compound	space group	system	theory	result
Mo2Cr3Fe	R-3m	-	HSE06 hybrid DFT	density of electronic states g(E) within roughly 0.4 eV on either side of the Fermi level 0.762 states/eV per atom
PtPdNi2Si2	P4mm	-	HSE06 hybrid DFT	density of electronic states g(E) within roughly 0.4 eV on either side of the Fermi level 0.107 states/eV per atom
NaFeO6I (11-20) surface	P312, trigonal	5.0 Å film	DFT (PBEsol)	IP 6.30 eV
AgNi2GaF8	Cmmm, orthorhombic	-	DFT (PBEsol)	magnetization M 0.33 Bohr magnetons per atom